First-principles data

Within PET-MAD-S 1.6+D3(BJ) (machine-learned potential), Ba₃BPO₃ (P6₃/mmc) ((0001) in-plane biaxial strain of +1%) is found to have an energy relative to the unstrained cell of 1.559 meV/atom and a mean in-plane stress, positive in tension of 1.129 GPa.

ZnAl₂CSi (P3m1) (at p = 3 GPa) was studied in DFT (PBE), where its volume equals 16 Å³/atom.

Within DFT (PBEsol), ordered GeTe₀.₅Se₀.₅ (R3m) ((0001) in-plane biaxial strain of -3%) is found to have an energy relative to the unstrained cell of 15.48 meV/atom and a mean in-plane stress, positive in tension of -3.226 GPa.

W2MoO9 (Cmmm) (+1.5% uniaxial strain along [001]) was studied in DFT (PBE), where its lattice constant a equals 5.409 Å, its lattice constant b equals 16.22 Å, its lattice constant c equals 3.886 Å, its density equals 5.918 g/cm³, its mean distance to the nearest neighbour equals 1.918 Å and its shortest distance from O to its first shell of neighbours equals 1.905 Å.

Au2BiSbS4 (Cc) (+1.5% uniaxial strain along [001]) was studied in DFT (PBE) (remark: doubtful: the cell may not be fully relaxed), where its mean electron effective mass equals 0.86 m_e.

MoSTe (P3m1) (+0.5% biaxial strain in the (0001) plane) was studied in rev-vdW-DF2, where its lattice constant a equals 3.375 Å, its lattice constant c equals 26.36 Å, its density equals 6.532 g/cm³, its mean distance to the nearest neighbour equals 2.560 Å, its shortest distance from S to its first shell of neighbours equals 2.433 Å and its longest distance from S to its first shell of neighbours equals 2.459 Å.

SnGe₁₃ (Cm) was studied in GFN1-xTB (tight binding), where its calculated band gap equals 0.0 eV.

W₂Co (Fmmm) was studied in DFT (r2SCAN), where its calculated band gap equals 0.0 eV.